First-principles data

## 2×1-reconstructed Ge(001), otherwise H-terminated, reaction SiH2Cl2(g) → SiH2Cl* + Cl* (dissociative adsorption; SiH2Cl goes to the Ge atom and Cl to the Sn atom) at the two atoms of one dimer (bare Ge and bare Sn), slab model with a 2.56 nm² lateral cell
r2SCAN+rVV10 results
ZPE contribution to the surface reaction barrier Ea, referenced to the adsorbed reactant: -0.03 eV
zero-point vibrational energy (ZPVE) correction to the TS energy, relative to the separated reactants: -0.01 eV
change in zero-point energy on adsorption, before reaction: 0.02 eV
ΔE_ZPE of the product state, referenced to the separated reactants: 0.00 eV

## SiO2 (amorphous, free surface OH: 1.4 nm⁻²), etch step (*O)3Si(OH) + HF(g) → (*O)2SiF(OH) + *OH (HF breaking the Si-O back bond), four-coordinate Si site, Si-O = 1.62/1.63/1.65/1.66 Å in the initial state, 1.66 Å bond dissociates, 1.45 nm² periodic cell
r2SCAN+rVV10 results
remark: one patch of a glass that a learned potential made; one site of one small amorphous model; the surface is metastable, as it has a lower form
zero-point contribution to the activation barrier measured from the adsorbed reactant: -0.05 eV
zero-point vibrational energy (ZPVE) contribution to the transition state energy relative to isolated reactants: 0.02 eV
change in zero-point energy upon adsorption, before reaction: 0.07 eV
vibrational zero-point correction to the product energy with respect to the infinitely separated reactants: 0.10 eV

## clean GaAs(001)-β2(2×4), reaction AsH3(g) → AsH2* + H* (dissociative adsorption; AsH2 goes to the Ga atom and H to the As atom) at a threefold atom at the trench's edge and the dimer atom that it bears (bare Ga and bare As), slab model with a 2.55 nm² lateral cell
r2SCAN+rVV10 results
ZPE contribution to the surface reaction barrier Ea, referenced to the adsorbed reactant: -0.09 eV
zero-point vibrational energy (ZPVE) correction to the TS energy, relative to the separated reactants: -0.04 eV
change in zero-point energy on adsorption, before reaction: 0.06 eV
ΔE_ZPE of the product state, referenced to the separated reactants: 0.04 eV

## clean (110) surface of InP, reaction Zn(CH3)2(g) → ZnCH3* + CH3* (dissociative adsorption; ZnCH3 goes to the P atom and CH3 to the In atom) at two bonded surface atoms (bare In and bare P), slab model with a 1.47 nm² lateral cell
r2SCAN+rVV10 results
ZPE contribution to the surface reaction barrier Ea, referenced to the adsorbed reactant: 0.02 eV
zero-point vibrational energy (ZPVE) correction to the TS energy, relative to the separated reactants: 0.03 eV
change in zero-point energy on adsorption, before reaction: 0.01 eV
ΔE_ZPE of the product state, referenced to the separated reactants: 0.04 eV

## β-Si3N4(0001) surface with 6.0 NH2/nm² and 6.0 NH/nm², reaction N-H* + HfCp(NMe2)3 → N-Hf(NMe2)3* + CpH (first ligand exchange), slab model with a 1.50 nm² lateral cell
r2SCAN+rVV10 results
ZPE contribution to the surface reaction barrier Ea, referenced to the adsorbed reactant: -0.18 eV
zero-point vibrational energy (ZPVE) correction to the TS energy, relative to the separated reactants: -0.16 eV
change in zero-point energy on adsorption, before reaction: 0.02 eV
zero-point vibrational energy (ZPVE) correction to the reaction energy between separated reactants and separated products: -0.09 eV

## Si(100)(2×1)-H, one H atop each dimer atom, etch step (*Si)2SiF2 + HF(g) + HF(g) → (*Si)SiF3 + *SiH + HF(g) (HF breaking the Si-Si back bond, with a second HF as the proton's relay; once the site has reacted with 1 HF), periodic surface cell, 1.18 nm² in area
r2SCAN+rVV10 results
remark: other bonds change too
zero-point energy contribution to the activation energy from the adsorbed state: -0.17 eV
ZPE correction to ETS (referenced to separated reactants): -0.03 eV
zero-point vibrational energy correction to the overall reaction energy, separated reactants to separated products: 0.03 eV

## clean Si(001) 2×1, reaction SbH3(g) → SbH2* + H* (dissociative adsorption) at the two atoms of one dimer (bare Ge and bare Ge), slab model with a 2.36 nm² lateral cell
r2SCAN+rVV10 results
ZPE contribution to the surface reaction barrier Ea, referenced to the adsorbed reactant: -0.07 eV
zero-point vibrational energy (ZPVE) correction to the TS energy, relative to the separated reactants: -0.02 eV
change in zero-point energy on adsorption, before reaction: 0.06 eV
ΔE_ZPE of the product state, referenced to the separated reactants: 0.07 eV

## hydroxylated (111) surface of bixbyite-type In2O3, bearing 3.4 bridging OH groups per square nanometre, reaction O-H* + GaEt3 → O-GaEt2* + C2H6 (first ligand exchange), slab model with a 1.78 nm² lateral cell
r2SCAN+rVV10 results
ZPE contribution to the surface reaction barrier Ea, referenced to the adsorbed reactant: -0.08 eV
zero-point vibrational energy (ZPVE) correction to the TS energy, relative to the separated reactants: -0.07 eV
change in zero-point energy on adsorption, before reaction: 0.02 eV
zero-point vibrational energy (ZPVE) correction to the reaction energy between separated reactants and separated products: 0.03 eV

## W(110) at a terrace loading of 3.5 F/nm², etch step *WO + *F → WOF(g) (the W is an adatom, and takes F from the terrace), periodic surface cell, 1.13 nm² in area
r2SCAN+rVV10 results
remark: the saddle may be that of another motion
zero-point correction to the activation barrier: -0.01 eV

## 2×1-reconstructed Ge(001), otherwise H-terminated, reaction NH3(g) → NH2* + H* (dissociative adsorption) at the two atoms of one dimer (bare Ge and bare Ge), slab model with a 2.56 nm² lateral cell
r2SCAN+rVV10 results
ZPE contribution to the surface reaction barrier Ea, referenced to the adsorbed reactant: -0.20 eV
zero-point vibrational energy (ZPVE) correction to the TS energy, relative to the separated reactants: -0.08 eV
change in zero-point energy on adsorption, before reaction: 0.12 eV
ΔE_ZPE of the product state, referenced to the separated reactants: -0.04 eV

## chlorinated (-111) facet of m-HfO2 carrying 9.2 Cl per square nanometre, ligand transfer Cl* + HCOOH → HCOO* + HCl, which hands HCOO to a top Hf atom (originally bonded to 4 O and 3 Cl), periodic surface cell, 1.31 nm² in area
r2SCAN+rVV10 results
remark: includes the strain of a crowded layer
zero-point energy contribution to the activation energy from the adsorbed state: -0.09 eV
ZPE correction to ETS (referenced to separated reactants): -0.03 eV
ZPVE correction to the adsorption energy before reaction: 0.06 eV

## chlorinated rutile TiO2(110), with 2.6 terminal Cl and 2.6 bridging Cl per nm², etch step *TiCl2 + *O + HF(g) + HF(g) → *TiCl2-F + *O-H + HF(g) (HF splitting its H-F bond over TiCl2 and O, with a second HF as the proton's relay), at a site where one Ti atom starts bonded to O at 1.83, O at 1.84, O at 1.96, O at 2.01, Cl at 2.47, Cl at 2.50 Å, 1.15 nm² cell
r2SCAN+rVV10 results
remark: includes the strain of a crowded layer; sensitive to the slab's thickness; the saddle covers only a later part of the step
zero-point energy contribution to the activation energy from the adsorbed state: 0.04 eV
ZPE correction to ETS (referenced to separated reactants): 0.15 eV

## otherwise clean GaN(10-10) under +3.0% in-plane strain, reaction H* + H* → H2(g) (recombinative desorption) at two bonded surface atoms (Ga-H and N-H), slab model with a 1.40 nm² lateral cell
r2SCAN+rVV10 results
zero-point correction to the activation barrier: -0.15 eV
zero-point correction to ΔE_rxn, to the separated products: -0.24 eV

## HfF4 (100) surface, ligand transfer F* + TiCl4 → Cl* + TiFCl3, which hands Cl to a top Hf atom (originally bonded to 6 F), periodic surface cell, 1.52 nm² in area
r2SCAN+rVV10 results
remark: the saddle may be that of another motion
zero-point energy contribution to the activation energy from the adsorbed state: -0.01 eV
ZPE correction to ETS (referenced to separated reactants): 0.03 eV

## otherwise H-covered 4H-SiC(000-1), reaction NH3(g) → NH2* + H* (dissociative adsorption) at two neighbouring top atoms (bare C and bare C), 0.98 nm² cell
r2SCAN+rVV10 results
ZPE contribution to the surface reaction barrier Ea, referenced to the adsorbed reactant: -0.12 eV
zero-point vibrational energy (ZPVE) correction to the TS energy, relative to the separated reactants: 0.05 eV
change in zero-point energy on adsorption, before reaction: 0.17 eV
ΔE_ZPE of the product state, referenced to the separated reactants: 0.12 eV

## fluorine-passivated α-Al2O3(0001) with 15.3 fluorine atoms per nm², ligand transfer F* + HI → I* + HF, which hands I to a top Al atom (originally bonded to 3 O and 3 F), periodic surface cell, 1.37 nm² in area
r2SCAN+rVV10 results
zero-point energy contribution to the activation energy from the adsorbed state: 0.06 eV
ZPE correction to ETS (referenced to separated reactants): 0.08 eV
ZPVE correction to the adsorption energy before reaction: 0.02 eV
zero-point vibrational energy correction to the overall reaction energy, separated reactants to separated products: 0.04 eV